* rearranged fluorinated hex-La2O3(0001) carrying F and 1.7 adsorbed HF per nm², removal of one surface atom as H2O(g), 1.20 nm² slab cell: RPBE//r2SCAN+rVV10 (remark: not checked against measurements; a rebuilt layer, which a real surface needn't reach; an upper bound) minimum removal energy over the sites sampled, any ligands coming from the surface 0.78 eV
* gas-phase reaction MoClF5 + HCl → MoCl2F4 + HF: r2SCAN-D4//ωB97X-D3(BJ) (remark: the same calculation in ωB97M-V missed its lab check on activation energies) activation enthalpy at 298 K relative to the separated reactants on the singlet surface 77.0 kJ/mol
* isolated S adatom on a 1T-PtS2 monolayer: transition-state theory on PBEsol (remark: the same calculation in r2SCAN+rVV10 missed its lab check on barriers; the prefactor is assumed, and may be tenfold off) per-path rate constant for hopping in the lowest-barrier direction at 25 °C 1.1e-08 s⁻¹, per-path rate constant for hopping in the lowest-barrier direction at 100 °C 0.00020 s⁻¹, per-path rate constant for hopping in the lowest-barrier direction at 250 °C 16 s⁻¹, per-path rate constant for hopping in the lowest-barrier direction at 400 °C 9000 s⁻¹
* amorphous InGaZn4O7 with an amorphous HfO2 overlayer, O atom (bonded to 1 Ga at 1.84 Å and 3 Zn at 2.01 to 2.13 Å; 3.0 Å from the defect's centre; 4.0 Å into the amorphous InGaZn4O7 from the interface) at an O vacancy with added 2 F (charge 0; 1.3 Å into the amorphous InGaZn4O7 from the interface) in a stack: r2SCAN ΔSCF on HSE06 geometries (remark: atoms' shifts narrowly missed their lab check; one small model of the interface) ΔBE(O 1s) vs. the interior mean of defect-free amorphous InGaZn4O7 -0.10 eV
* clean MgO(100), Si atom (bonded to 2 H and 2 N, and to O of the surface) of intact adsorbed SiH2(NHtBu)2, at a coverage of 0.71/nm²: HSE06 ΔSCF on r2SCAN+rVV10 geometries (remark: its lab check passed, but had no case like this) Si 2p3/2 core-level binding energy (CLBE, from the surface's pre-adsorption vacuum level, aligned to one measured peak) 105.52 eV
* ZrN in Fm-3m, P trapped at a vacancy of N, P next to 6 Zr: r2SCAN meta-GGA (remark: rough, from a coarse k-mesh) Ω_rel 12.4 Å³
* zinc-blende indium arsenide, La_In center, charge state q = 0: PBEsol (partly with r2SCAN force constants) + T-matrix and Boltzmann transport (remark: the same calculation in r2SCAN missed its lab check; from a small supercell, whose images affect the defect strongly; the host's gap nearly or wholly closes in this functional) defect concentration for a 10% reduction in lattice thermal conductivity at 300 K 1.9e+18 per cm³, defect concentration for a 50% reduction in lattice thermal conductivity at 300 K 5e+19 per cm³
* reaction ZrCpCl2* → ZrCpCl* + Cl* on Al-terminated D023-ZrAl3(110): harmonic transition-state theory on RPBE//rev-vdW-DF2 log10(kf/s⁻¹) at 200 °C 9.1, log10(kf/s⁻¹) at 300 °C 9.8, log10(kf/s⁻¹) at 400 °C 10.2, log10 of the backward rate constant in site⁻¹ s⁻¹ at 300 °C and unit coverages 6.7
* HfO2 with the monoclinic P21/c structure and dual cation substitution by Sc (6.25%) and W (3.12%), zero stress, one Hf29Sc2WO64 special quasirandom structure (SQS): DFT-LDA (remark: not checked against measurements) ΔE relative to the polar Pca2_1 phase -49.0 meV per formula unit
* C on N's site with added H near the interface of SiO2 on the polar faces of GaN, 3.9 Å into the GaN from its (0001) gallium-face interface with SiO2 (interface 1): r2SCAN meta-GGA (remark: one site in one model; not checked against measurements) passivation reaction energy relative to H2 molecules, with the Fermi level at GaN midgap (negative if exothermic) -0.22 eV
* HfO2/SiO2 on Si(110), Hf atom (bonded to 5 O at 1.98 to 2.15 Å; 2.0 Å from the defect's centre; 0.2 Å into the amorphous SiO2 from the SiO2/HfO2 interface nearest the channel's upper face) at an O vacancy (charge 0; 1.5 Å into the amorphous HfO2 from the SiO2/HfO2 interface nearest the channel's upper face) in a stack: PBEsol ΔSCF on HSE06 geometries (remark: atoms' shifts narrowly missed their lab check; one small model of the interface; a final state kept from drawing electrons into an empty level; the frozen core made Hf's shifts 21% too large in test molecules; includes this model's interface dipole) ΔBE(Hf 4f) vs. the interior mean of defect-free amorphous HfO2 0.06 eV, initial-state component of the Hf 4f binding-energy shift, referenced to the average peak position inside the pristine a-HfO2 0.31 eV, Hf 4f binding energy shift arising from final-state effects, relative to the average line inside the amorphous HfO2 in the absence of the defect -0.25 eV
* non-crystalline In–Ga–Zn oxide with [In]:[Ga]:[Zn] = 3:2:1, O atom (bonded to 2 In, 1 Ga and 1 Zn; 3.52 Å from the defect) at an O vacancy holding one H (charge -1; as H on metal; the missing O was bonded to 2 In and 2 Ga; nearest metals Ga at 1.7 Å, Ga at 1.9 Å, In at 2.9 Å, In at 3.4 Å and In at 3.4 Å): HSE06 on r2SCAN geometries (remark: such values missed their lab check; a learned potential made the glass; it may ionize in a larger cell; metals trap two of the electrons, and in HSE06 such forms are almost never as stable as charge +1; includes a lasting rearrangement of the glass) ¹⁷O C_Q 2.66 MHz
* GeSe2 glass, reaction Se-Se + CH3OH → Se-OCH3 + H-Se of one molecule with one Se-Se bond, at one 2.31 Å bond picked for a low product, with the attacked Se bonded to 1 Se and 1 Ge, and the leaving Se to 1 Se and 1 Ge at an angle of 108° to the bond: rev-vdW-DF2 on r2SCAN+rVV10 geometries (remark: the same calculation in r2SCAN+rVV10 missed its lab check on reaction energies; a learned potential made the glass) reaction energy ΔE referenced to the isolated molecule and the bare glass, negative if favorable 0.68 eV
* In2O3 in the amorphous phase, O atom (bonded to 4 In; 2.74 Å from the defect) at interstitial H (charge -1; as a hydroxyl; nearest metals In at 2.6 Å, In at 2.7 Å, In at 2.7 Å, In at 2.7 Å and In at 2.9 Å): r2SCAN meta-GGA (remark: such values missed their lab check; a learned potential made the glass; it may ionize in a larger cell; metals trap two of the electrons, and in HSE06 such forms are almost never as stable as charge +1) ¹⁷O C_Q 2.52 MHz, EFG asymmetry parameter η 0.53
* cubic dysprosium oxide, Cr_i center: r2SCAN with HSE06 band edges (remark: a lower state may be missing; less sure for a partly filled d or f shell; a charge may not be stable; an unsure finite-size correction; the carriers may be the host's own; the host's gap may be too narrow) (+5/+4) level relative to the valence band maximum 0.05 eV, (+5/+4) level's depth below the conduction band minimum 5.41 eV
* aqueous [Hf(C6H5O7)(H2O)5]⁺, square antiprismatic, singlet, ligand bound by 1 alcohol O and 2 carboxyl O, protonated at carboxyl O; ligand, in any protonation state: citrate: ωB97M-V/SMD//B3LYP-D4 with no outer waters WBI for Hf–O (ligand alcohol donor) 0.67, lowest Hf–O(carboxyl) Wiberg bond index 0.49, largest Wiberg bond index between Hf and a carboxyl O of the ligand 0.54, smallest WBI between Hf and a coordinated water molecule 0.32, highest Wiberg bond index (WBI) between Hf and a coordinated water molecule 0.38
* β-Si3N4(0001) slab with 6.0 NH2 and 6.0 NH surface sites per nm², reaction N-H* + N-Ta(NMe2)4* → (N)2Ta(NMe2)3* + HNMe2 (later ligand exchange; following N-H* + Ta(NMe2)5 → N-Ta(NMe2)4* + HNMe2; the grafted Ta is bonded to one NH of the surface), A_cell = 1.50 nm²: transition-state theory on rev-vdW-DF2//r2SCAN+rVV10 (remark: r2SCAN+rVV10 missed its lab check on barriers; may be largely strain) log10 of the barrier-crossing rate constant (k in s⁻¹) at 100 °C -4.8, log10 of the barrier-crossing rate constant (k in s⁻¹) at 200 °C -1.1, log10 of the barrier-crossing rate constant (k in s⁻¹) at 300 °C 1.4, log10 of the barrier-crossing rate constant (k in s⁻¹) at 400 °C 3.1
* Ga3AlP4 in P-43m, Ru_Al center, ordered alloy: DD-RSH-CAM (remark: less sure for a partly filled d or f shell) (+1/0) level relative to the valence band maximum 1.09 eV, donor ionization energy (+1/0) 1.29 eV, acceptor ionization energy (0/−1) 1.45 eV, (0/−1) level's depth below the conduction band minimum 0.93 eV, (−1/−2) level relative to the valence band maximum 1.99 eV, (−1/−2) level's depth below the conduction band minimum 0.38 eV
* amorphous In-Zn oxide (In:Zn = 1:2), Zn atom (neighbours O at 1.94, 1.96 and 2.01 Å; H at 1.66 Å; nearest metal Zn at 2.58 Å; 1.66 Å from the defect) at interstitial H (charge -1; as H on metal; nearest metals Zn at 1.7 Å, Zn at 1.7 Å, Zn at 2.6 Å, Zn at 2.7 Å and Zn at 2.9 Å): r2SCAN meta-GGA (remark: not checked against measurements; a learned potential made the glass; usually not the lowest form at this charge; includes a lasting rearrangement of the glass; without the cell's charged background, about 0.2 eV higher per unit of positive charge; with the core hole its sign may differ) initial-state contribution to the Zn 1s binding energy shift from the average over Zn atoms in the defect-free film 0.46 eV, initial-state chemical shift of the Zn 1s XPS binding energy from the same atom's defect-free value 0.30 eV
* TiN(001)/amorphous Ta2O5/TiN(001) with an excess of 5.2 O atoms nm⁻², N atom (bonded to 6 Ti at 2.08 to 2.30 Å; 2.9 Å from the defect's centre; 2.1 Å into the electrode from the electrode's outer plane) at an N vacancy (in the electrode's outer plane) in a stack: LAK ΔSCF on r2SCAN geometries (remark: atoms' shifts narrowly missed their lab check; one small model of the interface) Fermi-level-referenced N 1s binding energy (calibrated with one measured line) 397.02 eV, N 1s CLS vs. the average BE in the defect-free electrode interior -0.19 eV
* GeO2 glass, reaction Ge-O + CH3OH → Ge-OCH3 + H-O of one molecule with one Ge-O bond, single reaction site picked for a low TS: breaking bond 1.75 Å, first shell of attacked Ge 4 O, first shell of leaving O 2 Ge, angle at leaving atom 113°: rev-vdW-DF2 on r2SCAN+rVV10 geometries (remark: not checked against measurements; a learned potential made the glass) energy of the pre-reaction complex relative to the gas-phase molecule and the bare glass -0.73 eV
* Si vacancy near the interface of pseudomorphic Ge on Si(001), d = 2.1 Å into Si from interface 1, 4 bonded Si neighbours: r2SCAN meta-GGA (remark: one site in one model; one charge is only metastable; the defect moves or rebonds away from this site; a nearby site is lower; a lower state of another sort isn't counted; the same calculation in HSE06 missed its lab check) trap energy ET − EV for the 0/-1 transition, referenced to the Ge valence band -0.92 eV
* gas-phase protolysis Ta((CH3)3CN)(N(CH3)2)3 + HI → Ta((CH3)3CN)(N(CH3)2)2I + HN(CH3)2: collision theory for hard spheres 5 Å across (remark: not checked against measurements; no saddle was found, and the real rate may be far lower) log10 of an upper limit on the rate constant (cm³ molecule⁻¹ s⁻¹) at 100 °C in the high-pressure limit -9.6, log10 of an upper limit on the rate constant (cm³ molecule⁻¹ s⁻¹) at 200 °C in the high-pressure limit -9.6, log10 of an upper limit on the rate constant (cm³ molecule⁻¹ s⁻¹) at 300 °C in the high-pressure limit -9.6, log10 of an upper limit on the rate constant (cm³ molecule⁻¹ s⁻¹) at 400 °C in the high-pressure limit -9.5
* α-cristobalite SiO2(101) with 4.9 Q³ silanols/nm², C atom (in C6H16HfN2O; bonded to 2 H, N and C; one of 2 alike) of the adsorbed product of the step O-Hf(NEtMe)3* + O → O-HfO(NEtMe)2* + NEtMe (earlier: Hf(NEtMe)4 binds at O-H and loses NEtMe as HNEtMe), at a coverage of 0.61/nm²: PBEsol ΔSCF on r2SCAN+rVV10 geometries (remark: its lab check passed, but had no case like this; the product may have lower forms) C 1s core-level binding energy (CLBE, from the surface's pre-adsorption vacuum level, aligned to one measured peak) 291.51 eV